compound & space group & functional & D(E) averaged from about 0.2 eV below to about 0.2 eV above EF [states/eV per atom] \\
\hline
Nb3MoC4 & R-3m, #166 & HSE03 & 0.327 \\